Calculated properties

Compound & Symmetry & Case & Functional & Energy of formation [eV] \\
\hline
tetragonal CaAgZnSi2 & #119 & neutral silver interstitial, 25-atom cell, from the pure elements & DFT (PBEsol) & 2.48 \\